Computed values

According to B3LYP-D4/C-PCM, the first transition state in the aqueous cleavage of the Y-O bond of Y(OH)2(H2O)-OSi(OH)3 (a cluster model of a silicate of Y) by H2O2 (keeping its O-O bond) (3 further explicit waters, etchant at 1 mol/L, a path on which the metal first binds the new group; at this point: Y-O forms and H transfer) has an Y-O bond distance (bond to the leaving group) of 2.264 Å, an absolute value of the imaginary frequency of 860 cm⁻¹, an Y···O distance for the bond being formed of 2.614 Å and a forming bond–leaving group bond angle of 74 degrees.